{"compound": "amorphous InGaZnO4 with 6.9 OH per nm²", "system": "surface Zn atom (bonded to 4 O; 2.6 Å below the adsorbate-free surface's top heavy atom) beside intact adsorbed HF, coverage 0.86 per nm²", "method": "r2SCAN+rVV10", "remark": "one small patch, and a learned potential made the glass; the surface is metastable, as it has a lower form; at best metastable, as a reacted form is lower; a bond of the surface opens", "d_min(Zn–O) [Å]": 1.89, "longest Zn-O bond distance [Å]": 2.02}